Formula	Space group	System	Functional	Remark	Result
CFeY	P4₂/mmc	-	r²SCAN	-	DOS within ~0.4 eV of EF 0.638 states/eV per atom; spin polarization ratio near the Fermi energy -44.40 %; maximum spin magnetic moment on a single atom 1.906 μ_B
C₅Ta₃V₂	C2/m	-	r2SCAN+SOC	-	DOS within ~0.4 eV of EF 0.353 states/eV per atom
AlCoNb	Pnma	-	TASK	-	DOS within ~0.4 eV of EF 0.682 states/eV per atom
Pd₄Ta₃V	I4mm	-	GGA-PBEsol	-	DOS within ~0.4 eV of EF 0.763 states/eV per atom; formation energy referenced to the P4/nmm phases of TaPd and VPd 19.80 meV atom⁻¹
MgNiSi	I4/mmm	Ge substituting for Si, 1 in 10	HSE	-	DOS within ~0.4 eV of EF 0.335 states/eV per atom
B₆NbSc₂	P6/mmm	-	BLYP	-	DOS within ~0.4 eV of EF 0.193 states/eV per atom
MoNbS₂Se₂	P-6m2	-	rev-vdW-DF2	-	DOS within ~0.4 eV of EF 0.505 states/eV per atom
Cu3Au-type Cu₃Pt	-	W_Pt, on 1 of 8 sublattice sites	r²SCAN	doubtful: the average over energy may be far from the value at the Fermi level itself, and can even change the other way	DOS within ~0.4 eV of EF 0.469 states/eV per atom